Computed values

Q: What does PBEsol ΔSCF on r²SCAN+rVV10 geometries give for a Co atom (in C11H10Co2O5; bonded to 5 C, and to 2 Co of the surface) of the adsorbed product of the step CCTBA → CO* + C11H10Co2O5* (CCTBA dissociates at its Co-C bond) on bare Co(0001) (coverage 1.19 per nm²) (remark: its lab check passed, but had no case like this; its calibration, in a metal, may not carry over; the product may have lower forms; less sure for a transition metal in a compound)?
A: The core-level Co 2p3/2 binding energy (from the Fermi level, calibrated to one measured line) is 779.13 eV.